Calculated properties

r2SCAN + SOC run on Ag2SrSiSe4 (I222) (remark: The undoped crystal's own electrons and holes change the coefficient by 10 μV/K or more up to 10¹⁸ per cm³ at 900 K, and the second set's often at heavier doping and lower temperature too. Those values hang on the gap, and on giving electrons and holes the same relaxation time. r2SCAN usually makes a gap too narrow. HSE06 gives these bands a gap of 0.97 eV) finished: undoped electrical conductivity over relaxation time along the c axis at 300 K = 1.4e-05 ×10¹⁸ per Ω m s, undoped electrical conductivity over relaxation time along the c axis at 600 K = 0.0072 ×10¹⁸ per Ω m s, undoped electrical conductivity over relaxation time along the c axis at 900 K = 0.073 ×10¹⁸ per Ω m s
r2SCAN + SOC run on BaGe2As2 (P4_2mc) (remark: The undoped crystal's own electrons and holes change the coefficient by 10 μV/K or more up to 10¹⁸ per cm³ at 600 K and up to 10¹⁹ at 900 K, and the second set's often at heavier doping and lower temperature too. Those values hang on the gap, and on giving electrons and holes the same relaxation time. r2SCAN usually makes a gap too narrow. HSE06 gives these bands a gap of 0.69 eV) finished: intrinsic conductivity per unit relaxation time (σ/τ) at T = 300 K = 0.00043 ×10¹⁸ per Ω m s, intrinsic conductivity per unit relaxation time (σ/τ) at T = 600 K = 0.071 ×10¹⁸ per Ω m s, intrinsic conductivity per unit relaxation time (σ/τ) at T = 900 K = 0.49 ×10¹⁸ per Ω m s
HSE06 + SOC run on pyrite-type SiAs2 (Pa-3) finished: intrinsic conductivity per unit relaxation time (σ/τ) at T = 300 K = 190 ×10¹⁸ per Ω m s, intrinsic conductivity per unit relaxation time (σ/τ) at T = 600 K = 190 ×10¹⁸ per Ω m s, intrinsic conductivity per unit relaxation time (σ/τ) at T = 900 K = 190 ×10¹⁸ per Ω m s
HSE06 + SOC run on Al2CuAsSe2 (I-4m2) finished: intrinsic conductivity per unit relaxation time (σ/τ) at T = 900 K = 8.2e-05 ×10¹⁸ per Ω m s
r2SCAN + SOC run on In4RhCa (Pmma) (remark: The undoped crystal's own electrons and holes change the coefficient by 10 μV/K or more up to 10²¹ per cm³ at 300 K, up to 10²¹ at 600 K and up to 10²¹ at 900 K, and the second set's often at heavier doping and lower temperature too. Those values, of which some even have their sign reversed, hang on the overlap, and on giving electrons and holes the same relaxation time. HSE06 gives these bands no gap) finished: intrinsic conductivity per unit relaxation time (σ/τ) at T = 300 K = 260 ×10¹⁸ per Ω m s, intrinsic conductivity per unit relaxation time (σ/τ) at T = 600 K = 260 ×10¹⁸ per Ω m s, intrinsic conductivity per unit relaxation time (σ/τ) at T = 900 K = 250 ×10¹⁸ per Ω m s
hybrid DFT (HSE06) run on SnCuDy (P6_3mc) finished: intrinsic a-axis conductivity normalised by the relaxation time τ at 300 K = 130 ×10¹⁸ per Ω m s, intrinsic a-axis conductivity normalised by the relaxation time τ at 600 K = 130 ×10¹⁸ per Ω m s, intrinsic a-axis conductivity normalised by the relaxation time τ at 900 K = 130 ×10¹⁸ per Ω m s, undoped electrical conductivity over relaxation time along the c axis at 300 K = 44 ×10¹⁸ per Ω m s, undoped electrical conductivity over relaxation time along the c axis at 600 K = 45 ×10¹⁸ per Ω m s, undoped electrical conductivity over relaxation time along the c axis at 900 K = 47 ×10¹⁸ per Ω m s
HSE06 + SOC run on Os3MgB4 (Cmcm) finished: intrinsic conductivity per unit relaxation time (σ/τ) at T = 300 K = 280 ×10¹⁸ per Ω m s, intrinsic conductivity per unit relaxation time (σ/τ) at T = 600 K = 270 ×10¹⁸ per Ω m s, intrinsic conductivity per unit relaxation time (σ/τ) at T = 900 K = 260 ×10¹⁸ per Ω m s
HSE06 + SOC run on InAgTe2 (P-4m2) finished: intrinsic a-axis conductivity normalised by the relaxation time τ at 300 K = 0.00011 ×10¹⁸ per Ω m s, intrinsic a-axis conductivity normalised by the relaxation time τ at 600 K = 0.028 ×10¹⁸ per Ω m s, intrinsic a-axis conductivity normalised by the relaxation time τ at 900 K = 0.22 ×10¹⁸ per Ω m s, undoped electrical conductivity over relaxation time along the c axis at 300 K = 9.9e-05 ×10¹⁸ per Ω m s, undoped electrical conductivity over relaxation time along the c axis at 600 K = 0.025 ×10¹⁸ per Ω m s, undoped electrical conductivity over relaxation time along the c axis at 900 K = 0.21 ×10¹⁸ per Ω m s
r2SCAN + SOC run on AlGaCu2Te4 (I-42m) (remark: The undoped crystal's own electrons and holes change the coefficient by 10 μV/K or more up to 10¹⁸ per cm³ at 600 K and up to 10¹⁹ at 900 K, and the second set's often at heavier doping and lower temperature too. Those values, of which some even have their sign reversed, hang on the gap, and on giving electrons and holes the same relaxation time. r2SCAN usually makes a gap too narrow. HSE06 gives these bands a gap of 0.88 eV) finished: intrinsic conductivity per unit relaxation time (σ/τ) at T = 300 K = 0.00078 ×10¹⁸ per Ω m s, intrinsic conductivity per unit relaxation time (σ/τ) at T = 600 K = 0.098 ×10¹⁸ per Ω m s, intrinsic conductivity per unit relaxation time (σ/τ) at T = 900 K = 0.65 ×10¹⁸ per Ω m s
r2SCAN + SOC run on SnMg2GeP4 (I-4) finished: intrinsic conductivity per unit relaxation time (σ/τ) at T = 900 K = 0.00011 ×10¹⁸ per Ω m s
r2SCAN + SOC run on Sr3As4 (Fdd2) (remark: The undoped crystal's own electrons and holes change the coefficient by 10 μV/K or more up to 10¹⁸ per cm³ at 600 K and up to 10¹⁹ at 900 K, and the second set's often at heavier doping and lower temperature too. Those values, of which some even have their sign reversed, hang on the gap, and on giving electrons and holes the same relaxation time. r2SCAN usually makes a gap too narrow. HSE06 gives these bands a gap of 1.12 eV) finished: intrinsic a-axis conductivity normalised by the relaxation time τ at 600 K = 0.0034 ×10¹⁸ per Ω m s, intrinsic a-axis conductivity normalised by the relaxation time τ at 900 K = 0.087 ×10¹⁸ per Ω m s, relaxation-time-normalized electrical conductivity of the undoped crystal parallel to the b axis at 600 K = 0.0022 ×10¹⁸ per Ω m s, relaxation-time-normalized electrical conductivity of the undoped crystal parallel to the b axis at 900 K = 0.059 ×10¹⁸ per Ω m s, undoped electrical conductivity over relaxation time along the c axis at 600 K = 0.0028 ×10¹⁸ per Ω m s, undoped electrical conductivity over relaxation time along the c axis at 900 K = 0.078 ×10¹⁸ per Ω m s
HSE06 + SOC run on Sc2S3 (C2/m) finished: undoped electrical conductivity over relaxation time along the best-conducting direction at 900 K = 7.2e-05 ×10¹⁸ per Ω m s, undoped electrical conductivity normalised by relaxation time τ (second principal axis, 900 K) = 6.3e-05 ×10¹⁸ per Ω m s, σ/τ (no doping, third principal direction, T = 900 K) = 5.9e-05 ×10¹⁸ per Ω m s
r2SCAN + SOC run on Al2CaGe2 (P-3m1) (remark: The undoped crystal's own electrons and holes change the coefficient by 10 μV/K or more up to 10²⁰ per cm³ at 300 K, up to 10²⁰ at 600 K and up to 10²⁰ at 900 K, and the second set's often at heavier doping and lower temperature too. Those values, of which some even have their sign reversed, hang on the overlap, and on giving electrons and holes the same relaxation time. r2SCAN can close a real gap. HSE06 gives these bands no gap) finished: intrinsic conductivity per unit relaxation time (σ/τ) at T = 300 K = 17 ×10¹⁸ per Ω m s, intrinsic conductivity per unit relaxation time (σ/τ) at T = 600 K = 22 ×10¹⁸ per Ω m s, intrinsic conductivity per unit relaxation time (σ/τ) at T = 900 K = 29 ×10¹⁸ per Ω m s
r2SCAN + SOC run on InTe2Se (P21/m) (remark: The undoped crystal's own electrons and holes change the coefficient by 10 μV/K or more up to 10²¹ per cm³ at 300 K, up to 10²¹ at 600 K and up to 10²¹ at 900 K, and the second set's often at heavier doping and lower temperature too. Those values, of which some even have their sign reversed, hang on the overlap, and on giving electrons and holes the same relaxation time. r2SCAN can close a real gap) finished: undoped electrical conductivity over relaxation time along the best-conducting direction at 300 K = 1200 ×10¹⁸ per Ω m s, undoped electrical conductivity over relaxation time along the best-conducting direction at 600 K = 1100 ×10¹⁸ per Ω m s, undoped electrical conductivity over relaxation time along the best-conducting direction at 900 K = 1100 ×10¹⁸ per Ω m s, undoped electrical conductivity normalised by relaxation time τ (second principal axis, 300 K) = 1100 ×10¹⁸ per Ω m s, undoped electrical conductivity normalised by relaxation time τ (second principal axis, 600 K) = 1000 ×10¹⁸ per Ω m s, undoped electrical conductivity normalised by relaxation time τ (second principal axis, 900 K) = 1000 ×10¹⁸ per Ω m s
HSE06 + SOC run on Au2Tl2P2Se6 (C2/m) finished: intrinsic conductivity per unit relaxation time (σ/τ) at T = 900 K = 0.00066 ×10¹⁸ per Ω m s
r2SCAN + SOC run on As5Te7I (Cm) (remark: The undoped crystal's own electrons and holes change the coefficient by 10 μV/K or more up to 10¹⁹ per cm³ at 600 K and up to 10²⁰ at 900 K, and the second set's often at heavier doping and lower temperature too. Those values, of which some even have their sign reversed, hang on the gap, and on giving electrons and holes the same relaxation time. r2SCAN usually makes a gap too narrow. HSE06 gives these bands a gap of 0.57 eV) finished: σ/τ (no doping, third principal direction, T = 300 K) = 0.0010 ×10¹⁸ per Ω m s, σ/τ (no doping, third principal direction, T = 600 K) = 0.090 ×10¹⁸ per Ω m s, σ/τ (no doping, third principal direction, T = 900 K) = 0.49 ×10¹⁸ per Ω m s
HSE06 + SOC run on Hf2Ba3Se7 (I4/mmm) finished: intrinsic a-axis conductivity normalised by the relaxation time τ at 600 K = 0.0013 ×10¹⁸ per Ω m s, intrinsic a-axis conductivity normalised by the relaxation time τ at 900 K = 0.053 ×10¹⁸ per Ω m s, undoped electrical conductivity over relaxation time along the c axis at 600 K = 0.00016 ×10¹⁸ per Ω m s, undoped electrical conductivity over relaxation time along the c axis at 900 K = 0.0038 ×10¹⁸ per Ω m s
r2SCAN + SOC run on Sn3As4 (P-43m) (remark: The undoped crystal's own electrons and holes change the coefficient by 10 μV/K or more up to 10¹⁹ per cm³ at 900 K, and the second set's often at heavier doping and lower temperature too. Those values hang on the gap, and on giving electrons and holes the same relaxation time. r2SCAN usually makes a gap too narrow. HSE06 gives these bands a gap of 1.09 eV) finished: intrinsic conductivity per unit relaxation time (σ/τ) at T = 600 K = 0.0038 ×10¹⁸ per Ω m s, intrinsic conductivity per unit relaxation time (σ/τ) at T = 900 K = 0.11 ×10¹⁸ per Ω m s
HSE06 + SOC run on beta-SnSe finished: intrinsic conductivity per unit relaxation time (σ/τ) at T = 300 K = 0.00029 ×10¹⁸ per Ω m s, intrinsic conductivity per unit relaxation time (σ/τ) at T = 600 K = 0.065 ×10¹⁸ per Ω m s, intrinsic conductivity per unit relaxation time (σ/τ) at T = 900 K = 0.55 ×10¹⁸ per Ω m s
r2SCAN + SOC run on Sc2CaS4 (Pnma) finished: intrinsic a-axis conductivity normalised by the relaxation time τ at 900 K = 0.00022 ×10¹⁸ per Ω m s, relaxation-time-normalized electrical conductivity of the undoped crystal parallel to the b axis at 900 K = 0.00032 ×10¹⁸ per Ω m s, undoped electrical conductivity over relaxation time along the c axis at 900 K = 0.00014 ×10¹⁸ per Ω m s
HSE06 + SOC run on Sb2OSeS (C2/m) finished: intrinsic conductivity per unit relaxation time (σ/τ) at T = 900 K = 0.00090 ×10¹⁸ per Ω m s
HSE06 + SOC run on Ge3As2Se6 (R-3m) finished: intrinsic a-axis conductivity normalised by the relaxation time τ at 300 K = 0.00036 ×10¹⁸ per Ω m s, intrinsic a-axis conductivity normalised by the relaxation time τ at 600 K = 0.11 ×10¹⁸ per Ω m s, intrinsic a-axis conductivity normalised by the relaxation time τ at 900 K = 0.84 ×10¹⁸ per Ω m s
r2SCAN + SOC run on GaPtCuO4 (Imma) (remark: The undoped crystal's own electrons and holes change the coefficient by 10 μV/K or more up to 10¹⁹ per cm³ at 600 K and up to 10²⁰ at 900 K, and the second set's often at heavier doping and lower temperature too. Those values, of which some even have their sign reversed, hang on the gap, and on giving electrons and holes the same relaxation time. r2SCAN usually makes a gap too narrow. HSE06 gives these bands a gap of 1.43 eV; The holes are so heavy that they may hop rather than move in bands, which the calculation assumes) finished: undoped electrical conductivity over relaxation time along the c axis at 300 K = 0.00034 ×10¹⁸ per Ω m s, undoped electrical conductivity over relaxation time along the c axis at 600 K = 0.11 ×10¹⁸ per Ω m s, undoped electrical conductivity over relaxation time along the c axis at 900 K = 0.98 ×10¹⁸ per Ω m s
HSE06 + SOC run on TiSc2Ag2S6 (P-31m) finished: intrinsic a-axis conductivity normalised by the relaxation time τ at 600 K = 6.2e-05 ×10¹⁸ per Ω m s, intrinsic a-axis conductivity normalised by the relaxation time τ at 900 K = 0.0069 ×10¹⁸ per Ω m s, undoped electrical conductivity over relaxation time along the c axis at 600 K = 3.9e-05 ×10¹⁸ per Ω m s, undoped electrical conductivity over relaxation time along the c axis at 900 K = 0.0055 ×10¹⁸ per Ω m s
HSE06 + SOC run on tetragonal TlSe (I4/mcm) finished: intrinsic conductivity per unit relaxation time (σ/τ) at T = 300 K = 0.00038 ×10¹⁸ per Ω m s, intrinsic conductivity per unit relaxation time (σ/τ) at T = 600 K = 0.070 ×10¹⁸ per Ω m s, intrinsic conductivity per unit relaxation time (σ/τ) at T = 900 K = 0.51 ×10¹⁸ per Ω m s
HSE06 + SOC run on 3R-MoSe2 (R3m) finished: intrinsic conductivity per unit relaxation time (σ/τ) at T = 900 K = 0.0022 ×10¹⁸ per Ω m s
r2SCAN + SOC run on Ni4TiHf2Sb4 (I-42m) (remark: The undoped crystal's own electrons and holes change the coefficient by 10 μV/K or more up to 10¹⁸ per cm³ at 600 K and up to 10¹⁹ at 900 K, and the second set's often at heavier doping and lower temperature too. Those values hang on the gap, and on giving electrons and holes the same relaxation time. HSE06 gives these bands a gap of 0.73 eV) finished: intrinsic conductivity per unit relaxation time (σ/τ) at T = 300 K = 1.4e-05 ×10¹⁸ per Ω m s, intrinsic conductivity per unit relaxation time (σ/τ) at T = 600 K = 0.022 ×10¹⁸ per Ω m s, intrinsic conductivity per unit relaxation time (σ/τ) at T = 900 K = 0.33 ×10¹⁸ per Ω m s
r2SCAN + SOC run on SnCaSeS (Pmm2) (remark: The undoped crystal's own electrons and holes change the coefficient by 10 μV/K or more up to 10¹⁸ per cm³ at 300 K, up to 10¹⁹ at 600 K and up to 10¹⁹ at 900 K, and the second set's often at heavier doping and lower temperature too. Those values hang on the gap, and on giving electrons and holes the same relaxation time. r2SCAN usually makes a gap too narrow. HSE06 gives these bands a gap of 0.13 eV) finished: intrinsic a-axis conductivity normalised by the relaxation time τ at 300 K = 0.35 ×10¹⁸ per Ω m s, intrinsic a-axis conductivity normalised by the relaxation time τ at 600 K = 1.1 ×10¹⁸ per Ω m s, intrinsic a-axis conductivity normalised by the relaxation time τ at 900 K = 2.4 ×10¹⁸ per Ω m s, relaxation-time-normalized electrical conductivity of the undoped crystal parallel to the b axis at 300 K = 0.45 ×10¹⁸ per Ω m s, relaxation-time-normalized electrical conductivity of the undoped crystal parallel to the b axis at 600 K = 1.5 ×10¹⁸ per Ω m s, relaxation-time-normalized electrical conductivity of the undoped crystal parallel to the b axis at 900 K = 3.1 ×10¹⁸ per Ω m s
r2SCAN + SOC run on Ge2SiS6 (Ibam) finished: intrinsic a-axis conductivity normalised by the relaxation time τ at 900 K = 3.5e-05 ×10¹⁸ per Ω m s, relaxation-time-normalized electrical conductivity of the undoped crystal parallel to the b axis at 900 K = 9.1e-06 ×10¹⁸ per Ω m s, undoped electrical conductivity over relaxation time along the c axis at 900 K = 7.9e-05 ×10¹⁸ per Ω m s
HSE06 + SOC run on SrBiCuSe3 (P21/m) finished: intrinsic conductivity per unit relaxation time (σ/τ) at T = 600 K = 0.0017 ×10¹⁸ per Ω m s, intrinsic conductivity per unit relaxation time (σ/τ) at T = 900 K = 0.047 ×10¹⁸ per Ω m s
r2SCAN + SOC run on Bi2Ca (Cmcm) (remark: The undoped crystal's own electrons and holes change the coefficient by 10 μV/K or more up to 10²¹ per cm³ at 300 K, up to 10²¹ at 600 K and up to 10²¹ at 900 K, and the second set's often at heavier doping and lower temperature too. Those values, of which some even have their sign reversed, hang on the overlap, and on giving electrons and holes the same relaxation time. r2SCAN can close a real gap) finished: intrinsic conductivity per unit relaxation time (σ/τ) at T = 300 K = 220 ×10¹⁸ per Ω m s, intrinsic conductivity per unit relaxation time (σ/τ) at T = 600 K = 210 ×10¹⁸ per Ω m s, intrinsic conductivity per unit relaxation time (σ/τ) at T = 900 K = 210 ×10¹⁸ per Ω m s
HSE06 + SOC run on L11 AgSbTe2 finished: intrinsic conductivity per unit relaxation time (σ/τ) at T = 300 K = 55 ×10¹⁸ per Ω m s, intrinsic conductivity per unit relaxation time (σ/τ) at T = 600 K = 70 ×10¹⁸ per Ω m s, intrinsic conductivity per unit relaxation time (σ/τ) at T = 900 K = 89 ×10¹⁸ per Ω m s